Simulation summary

Crystal	Space group	Theory	Migration barrier for interstitial Cu along the easiest path, by HSE06 [eV]
davemaoite (CaSiO3)	Pm-3m	HSE06 (on a learned potential's structures, which DFT didn't relax again where its forces were small, with any size correction from that potential's own relaxations, and in HSE06's lattice)	1.085